First-principles data

When neutral interstitial oxygen in MnNi14Sn (space group P4/mmm, No. 123) (supercell size: 32 atoms) is calculated with r2SCAN, the density of states within about 0.4 eV of the Fermi level is 0.961 states/eV per atom, the spin polarisation near the Fermi level is -62.80 %, the net spin moment of the cell is 24.74 μB and the largest spin moment on one atom is 3.678 μB.

When Cr2TaNbC4 (space group R-3m, No. 166) is calculated with OFR2, the density of states within about 0.4 eV of the Fermi level is 0.451 states/eV per atom, the spin polarisation near the Fermi level is 30.04 % and the largest spin moment on one atom is 2.027 μB.

We ran HSE06 on a titanium atom occupying a ruthenium lattice site in Ru2Al3 (space group I4/mmm, No. 139) (1 out of 10) and found that its density of states within about 0.4 eV of the Fermi level is 0.190 states/eV per atom.

When a neutral Sc interstitial in ScCu6O8 (space group Fm-3m) (30-atom cell) is calculated with r2SCAN, the density of states within about 0.4 eV of the Fermi level is 0.423 states/eV per atom.

We ran r2SCAN+D3(BJ) on a niobium atom occupying a hafnium lattice site (12-fold site) in Hf6GeAs2 (space group P31m, No. 157) (1 out of 18) and found that its density of states within about 0.4 eV of the Fermi level is 0.486 states/eV per atom.

We ran r2SCAN on a neutral In vacancy in Rh2NiInB (space group P4/mmm) (30-atom cell) and found that its density of states within about 0.4 eV of the Fermi level is 0.679 states/eV per atom.

When TiNbCo8Al2 (space group P3m1, No. 156) is calculated with r2SCAN (remark: doubtful), the density of states within about 0.4 eV of the Fermi level is 0.985 states/eV per atom, the spin polarisation near the Fermi level is -42.23 % and the largest spin moment on one atom is 1.865 μB.

When Ta3WC2N2 (space group Pmm2, No. 25) is calculated with HSE06, the density of states within about 0.4 eV of the Fermi level is 0.301 states/eV per atom.